Simulation summary

* CaMg2Rh (space group Pnma), neutral Ca vacancy, 32-atom cell, from the pure elements: PET-OMat-S (machine-learned potential) formation enthalpy 1.98 eV
* gamma-TiAl (space group P4/mmm), neutral Al vacancy, 32-atom cell: r2SCAN meta-GGA mean radial displacement of the defect's first coordination shell (positive outward) 0.008 Å, largest atomic shift in the host crystal 0.008 Å
* Hf6PtTe2 (space group P31m), neutral Te vacancy, 27-atom cell: r2SCAN meta-GGA mean radial displacement of the defect's first coordination shell (positive outward) -0.038 Å, largest atomic shift in the host crystal 0.102 Å
* (11-20) rhombohedral MgLaPt4Al2 surface (space group R-3m), 6.4 Å thick layer: r²SCAN+rVV10 electronic DOS in a window of about ±0.2 eV centered on the Fermi energy 0.510 states/eV per atom
* (001) monoclinic RbZnI3 surface (space group C2/m), 17.5 Å thick layer: r²SCAN+D3(BJ)+SOC (remark: doubtful: it includes the strain energy of another functional's geometry) E_surf 0.11 J m⁻²
* (100) tetragonal ZrRhPdAl surface (space group I-4m2), 4.1 Å thick layer: SCAN+rVV10 electronic DOS in a window of about ±0.2 eV centered on the Fermi energy 0.575 states/eV per atom
* rhombohedral LaYScAlO6 (space group R3): SevenNet-l3i5+D3(BJ) (machine-learned potential) Hill shear modulus 65.69 GPa, Hill-averaged Young's modulus 171.7 GPa, elastic tensor component C11 280.4 GPa, elastic tensor component C12 115.7 GPa, elastic tensor component C13 85.52 GPa, elastic tensor component C33 219.1 GPa
* BaIrRhSi2 (space group I-4m2), (100) surface, 4.1 Å film: BEEF-vdW electronic DOS in a window of about ±0.2 eV centered on the Fermi energy 0.517 states/eV per atom
* (100) tetragonal Ta3Ni4 surface (space group I4/mmm), 6.3 Å thick layer: r²SCAN+rVV10 WF 4.23 eV
* Y2FeAl2Ga4 (space group I4/mmm): DFT-LDA total magnetic moment per atom 0.12 μ_B/atom
* orthorhombic Fe3Ni4Ga (space group Fmmm): HSE06 hybrid DFT calculated band gap Eg 0.00 eV
* CoRhZnB (space group P21): r2SCAN meta-GGA electronic DOS in a window of about ±0.4 eV centered on the Fermi energy 0.561 states/eV per atom, mixing enthalpy with respect to Cmcm Rh2ZnB and Cmcm Co2ZnB 41.50 meV/atom